First-principles data

| Compound | Space group | System | Theory | Remark | Result |
|---|---|---|---|---|---|
| neutral Ti–O bond hydrolysis in Ti(OH)3–OTi(OH)3 (TiO2 cluster model) in water | - | neat H₂O, hydrolytic route, 3 added explicit H₂O | ωB97M-V/SMD//B3LYP-D4 | this method missed its lab check; includes the metal's uptake of water; the metal may hold too few waters; forms with a further bridge, which can be much lower, were left out | Gibbs energy change ΔG for forming the prereaction complex from the separated reactants at 25 °C -4.2 kJ mol⁻¹; Gibbs energy of activation Δ‡G from separated reactants (titanium–oxygen bond cleavage, T = 25 °C) 37.8 kJ mol⁻¹; Gibbs free energy of the product complex relative to the separated reactants at 25 °C 26.8 kJ mol⁻¹ |
| Al7BN8 | Cm | P on N's site, an ordered alloy, on the 2a site with 1 B + 3 Al neighbours at a mean 1.83 Å | r²SCAN with HSE06 band edges | such peaks were too low in GaN | PL peak position for radiative electron capture by the +2 charge state 1.50 eV |
| initially bare W(110), then modified (added F: 7.1 per nm²) | - | recoil ejection of WF from the surface, kick along the outward normal to the group WF as a whole with ligands that it shared with its neighbours, which has 10 W-W, 1 W-F and 1 F-W bonds to the surface and whose W lies 1.55 Å below the highest atom, 0.85 nm² cell at 0 K, one trajectory after a recoil of 11.99 eV | r²SCAN molecular dynamics | - | magnetic moment summed over the atomic spheres of the WF at 16.02 fs 0.00 μB; magnetic moment summed over the atomic spheres of the WF at 33.33 fs 0.00 μB; magnetic moment summed over the atomic spheres of the WF at 51.21 fs 1.60 μB; magnetic moment summed over the atomic spheres of the WF at 74.23 fs 2.67 μB; magnetic moment summed over the atomic spheres of the WF at 100.27 fs 3.05 μB; magnetic moment summed over the atomic spheres of the WF at 134.67 fs 3.56 μB |
| reaction Al(CH3CH(CH2)CH3)Cl2* → Al(CH3CH(CH2)CH3)Cl* + Cl* on Al-terminated D023-ZrAl3(110) | - | - | harmonic transition-state theory on rev-vdW-DF2 | this method missed its lab check on barriers | log10 of the forward rate coefficient in s⁻¹ at 200 °C 11.6; log10 of the forward rate coefficient in s⁻¹ at 300 °C 11.8; log10 of the forward rate coefficient in s⁻¹ at 400 °C 12.0; log10(k_rev/s⁻¹) at 300 °C, per site at unit coverages 11.2; log10 of the probability of reaction per surface impingement from the gas at 300 °C 0.0 |
| H interstitial in amorphous Sn-Zn-O (Sn:Zn = 1:1) | - | model 4 (155 atoms/cell) | r2SCAN meta-GGA | a learned potential made the glass; the activation energy is too high, to judge by measurements on In-Ga-Zn oxides | long-range diffusion barrier relative to the most stable site, q = +1 1.22 eV |
| amorphous In-Ga-Zn-O (In:Ga:Zn = 3:1:1) | - | O atom (bonded to 2 In and 1 Ga; to 2 In, 1 Ga and 1 Zn without the defect; 1.80 Å from the defect) at an O vacancy (charge +2; the missing O was bonded to 2 In and 1 Ga; nearest metals Ga at 1.8 Å, In at 2.0 Å, In at 2.5 Å, In at 3.4 Å and Zn at 3.5 Å) | HSE06 on r²SCAN geometries | such values missed their lab check; a learned potential made the glass; includes a lasting rearrangement of the glass | C_Q(¹⁷O) 5.98 MHz |
| monoclinic ZrO2 | P21/c | Cl on O's site next to Ta on Zr's site, charge -1, spin 1/2, on the O site with 3 Zr at a mean 2.09 Å, about C1 symmetry, nucleus: Cl with 1 Ta at 2.39 Å, 2 Zr at 2.45 to 2.60 Å and 3 O at 2.62 to 2.73 Å, part of the defect, 2.39 Å from the atom with the most spin | PBEsol on HSE06 geometries | this charge is never the stable one; the sign means little, as η is near 1 | CQ(³⁵Cl) 12.9 MHz |
| zircon-type hafnium orthosilicate | - | La_Hf-Si_Hf pair, lowest-energy configuration for each charge state | DD-r²SCAN | the pair may not be bound; not checked against measurements | P_min (q = -3, EF at VBM), lowest principal value of the elastic dipole tensor Pij (P > 0 for expansion) 40.6 eV; elastic dipole tensor, middle principal component, q = -3, EF at VBM, positive if the defect expands the lattice 45.5 eV; largest eigenvalue of the defect force-dipole tensor at charge -3, with the Fermi level at the valence band edge (positive when the defect expands the lattice) 49.9 eV |
| clean Cu(111) surface | - | O atom (bonded to O, and to 2 Cu of the surface) of intact adsorbed HO2, θ = 1.14 nm⁻² | r²SCAN ΔSCF on r²SCAN+rVV10 geometries | at best metastable, as a reacted form is lower | O 1s core-level binding energy (CLBE, Fermi-level reference, aligned to one measured peak) 530.73 eV |
| Ti_Se defect in a free-standing InSe monolayer | - | - | HSE06 hybrid DFT | the same atoms are lower as another defect; such sites, shapes and spins missed their lab check | M_tot (spin only, q = +2) 4 μB; d_min(Ti–Se) in charge state +2 2.69 Å; QB(Ti) at q = +2 1.03 e; M_tot (spin only, q = +1) 3 μB; d_min(Ti–Se) in charge state +1 2.70 Å; QB(Ti) at q = +1 1.04 e |
| C-doped BP (F-43m, 3.12% of B sites substituted, 1.3×10²¹ cm⁻³) | - | non-SOC calculation, ordered array of neutral impurities, host at its undoped r2SCAN lattice constants | r2SCAN meta-GGA | not checked against measurements | Fermi energy above the conduction band edge for jellium doping of the pure host to the same electron density 0.305 eV |
| ordered Hf0.5Zr0.5O2 | Pc, #7 | point defect Co_Hf, polar orthorhombic phase, Hf and Zr in alternate (001) planes, charge -3, spin 1, about C1 symmetry, nucleus: O with 2 Zr at 1.97 to 2.04 Å, 1 Co at 2.02 Å and 1 Hf at 2.88 Å, 2.02 Å from the atom with the most spin | PBEsol on HSE06 geometries | the sign means little, as η is near 1 | ¹⁷O quadrupole coupling constant -2.05 MHz |
| RhSi | Pnma | interstitial Mn | PBEsol on r²SCAN geometries | - | magnetic moment on the Mn atom 1.37 μB |
| I41/amd TiO2 (anatase) as a freestanding (101) slab 6 cation layers thick | - | dopants in the second cation layer: 1 Zn for Ti and 1 O vacancy in a bare 2×1 cell of 39 Å² | LDA on r²SCAN+rVV10 geometries | the same calculation in r2SCAN+rVV10 missed its lab check | Zn segregation energy relative to the central layer of the film, negative for favorable segregation -0.148 eV per Zn |
| deprotonation of [Zr(H3SiO4)2(OH)2(H2O)3] in water to give [Zr(H3SiO4)2(OH)3(H2O)]⁻, H2O and H⁺ | - | ligand, in any protonation state: silicate | PBE0-D3(BJ)/SMD//B3LYP-D4 with no outer waters and a literature proton hydration energy | the same calculation in ωB97M-V/SMD missed its lab check; the method's mean absolute error on like measurements is 4.1 log units | pKa value at 25 °C 5.1 |
| an O vacancy with added N near the interface of SiO2 on GaN(1-100) | - | 0.7 Å into the amorphous SiO2 from interface 1 | r2SCAN meta-GGA | one site in one model; one charge is only metastable; the defect moves or rebonds away from this site; includes a wider rearrangement of the stack; the same calculation in HSE06 missed its lab check | energy of the +2/+1 transition level relative to the valence-band edge of GaN -0.37 eV; energy of the +1/0 transition level relative to the valence-band edge of GaN -0.40 eV |